Simulation summary

compound; theory; remark; result
Ta(110) on Li2O(111) (antifluorite structure); r2SCAN+rVV10; this method failed a lab check: a work of adhesion's change between two substrates; "interface separation energy 0.54 J/m^2; work of adhesion (capped at twice the metal surface energy) 0.54 J/m^2; angle of contact 144 degrees"
NiSi on a Si(111) substrate, with interfacial In; r2SCAN; -; interfacial energy per unit area (γ_int) 1.23 J/m^2
orthorhombic V3B4(001)/monoclinic As2Se3(010) interface; r2SCAN+rVV10; -; "shortest distance across the interface 2.27 Å; interface dipole barrier -0.66 eV"
TiPt3 on a BAs(001) substrate; r2SCAN with HSE06 band edges; this method failed its lab check; "Schottky barrier to the conduction band 1.35 eV; Schottky barrier to the valence band 0.41 eV"
junction between Ge and Hg0.1875Zn0.1875Mg0.625S0.625Se0.375 (substrate: GaAs(110)); HSE06 + spin-orbit coupling; -; "VBO (Ge − Hg0.1875Zn0.1875Mg0.625S0.625Se0.375) 2.102 eV; calculated Eg(Ge) 0.711 eV; calculated Eg(Hg0.1875Zn0.1875Mg0.625S0.625Se0.375) 2.673 eV"
1T-TaS2 contact to ML PtTe2; r2SCAN+rVV10 with HSE06 band edges; this method failed a lab check: a barrier's change between two contacts, against spectra; "Schottky barrier to the conduction band 0.851 eV; Schottky barrier to the valence band -0.20 eV"
face-centered cubic Rh(111)/trigonal SiO2(10-10) interface; r2SCAN+rVV10; -; shortest distance across the interface 2.12 Å
trigonal Tm2O2S(01-11)/tetragonal BaMoO4(101) interface; r2SCAN+rVV10; -; "work of separation per unit area 0.69 J/m^2; shortest distance across the interface 2.38 Å; interface dipole barrier 2.57 eV"